- 3C-carborundum in F-43m, tungsten-for-silicon substitution (WSi), 3C polytype, charge 0, spin 1, about Td symmetry, nucleus: C with 3 Si at 1.87 Å and 1 W at 2.03 Å, 2.03 Å from the atom with the most spin, mean of 4 alike: hybrid DFT (HSE06) isotropic ¹³C hyperfine coupling a -14.0 MHz, axial ¹³C hyperfine coupling b (A∥ = a + 2b) -0.20 MHz, net spin on the atom (in its Voronoi cell) 0.048 electrons, net s spin on the atom (in its PAW sphere) -0.004 electrons, net p spin on the atom (in its PAW sphere) -0.015 electrons
- cubic carbon in Fd-3m, silicon–vacancy pair (VC–SiC), charge +1, spin 1/2, about C2h symmetry, nucleus: C with 4 C at 1.52 to 1.55 Å, 1.52 Å from the atom with the most spin, mean of 4 alike: hybrid DFT (HSE06) isotropic ¹³C hyperfine coupling a -5.01 MHz, axial ¹³C hyperfine coupling b (A∥ = a + 2b) 2.13 MHz, net spin on the atom (in its Voronoi cell) 0.008 electrons, net s spin on the atom (in its PAW sphere) -0.001 electrons, net p spin on the atom (in its PAW sphere) 0.005 electrons